DFT results

RuY2Si (space group P2_1/m, monoclinic) by r2SCAN → Im ε_inter at ħω = 0.5 eV 56, Im ε_inter at ħω = 0.75 eV 53, Im ε_inter at ħω = 1 eV 47, Im ε_inter at ħω = 1.25 eV 34, Im ε_inter at ħω = 1.5 eV 26, Im ε_inter at ħω = 2 eV 16
Cu2ScCa (space group P4/mmm, tetragonal) by r2SCAN → Im ε_inter at ħω = 3 eV 6.0, Im ε_inter at ħω = 5 eV 6.7
SnNb2Ta (space group Ama2, orthorhombic) by r2SCAN → Im ε_inter at ħω = 0.5 eV 75, Im ε_inter at ħω = 0.75 eV 47, Im ε_inter at ħω = 1 eV 30, Im ε_inter at ħω = 1.25 eV 32, Im ε_inter at ħω = 1.5 eV 32, Im ε_inter at ħω = 2 eV 25
Ga3Co4Sc (space group P4/mmm, tetragonal) by r2SCAN → Im ε_inter at ħω = 3 eV 13, Im ε_inter at ħω = 5 eV 12
Al7Cu2La3 (space group R-3m, rhombohedral) by r2SCAN → Im ε_inter at ħω = 3 eV 15, Im ε_inter at ħω = 5 eV 9.7
Zn6MgSc5 (space group Immm, orthorhombic) by r2SCAN → Im ε_inter at ħω = 0.5 eV 69, Im ε_inter at ħω = 0.75 eV 23, Im ε_inter at ħω = 1 eV 13, Im ε_inter at ħω = 1.25 eV 15, Im ε_inter at ħω = 1.5 eV 15, Im ε_inter at ħω = 2 eV 16
SnZn2Ag9 (space group P4/mmm, tetragonal) by r2SCAN → Im ε_inter at ħω = 0.5 eV 105, Im ε_inter at ħω = 0.75 eV 46, Im ε_inter at ħω = 1 eV 33, Im ε_inter at ħω = 1.25 eV 21, Im ε_inter at ħω = 1.5 eV 15, Im ε_inter at ħω = 2 eV 5.9
Au6Sr5 (space group Cmmm, orthorhombic) by r2SCAN → Im ε_inter at ħω = 0.5 eV 40, Im ε_inter at ħω = 0.75 eV 26, Im ε_inter at ħω = 1 eV 22, Im ε_inter at ħω = 1.25 eV 16, Im ε_inter at ħω = 1.5 eV 12, Im ε_inter at ħω = 2 eV 9.1